compound & space group & case & theory & remark & ²⁹Si A-tensor principal component of least magnitude [MHz] & ²⁹Si A-tensor principal component of second-largest magnitude [MHz] & ²⁹Si principal hyperfine coupling constant of largest magnitude [MHz] \\
\hline
diamond cubic Si & Fd-3m & Ge on Si's site next to interstitial Cu, charge 0, spin 1/2, about C2v symmetry, nucleus: Si with 4 Si at 2.36 to 2.39 Å and 1 Cu at 2.71 Å, 2.71 Å from the atom with the most spin & HSE06 & probably depends on the cell's size; the isotropic part lacks core polarization & -24.9 & -25.4 & -26.1 \\